r2SCAN+rVV10 with HSE06 band edges run on R-3m Bi2Te2S(0001) on Pca21 HfO2(100) finished: valence offset (film less substrate) = 3.08 eV
r2SCAN+rVV10 with HSE06 band edges run on Fe2B(101) (I4/mcm) deposited on BaTe2(112) (I4/mcm) (remark: this method failed a lab check: a barrier's change between two metals on one substrate) finished: electron barrier = 0.54 eV, hole barrier = 0.54 eV
r2SCAN run on interface between Eu and InP(100) finished: interface energy = -3.28 J/m²
r2SCAN run on S impurity in Au at T = 600 K finished: free energy of segregation to grain boundaries = -0.721 eV, segregation energy at the deepest site = -0.763 eV, volume added per dissolved atom = 5.028 Å³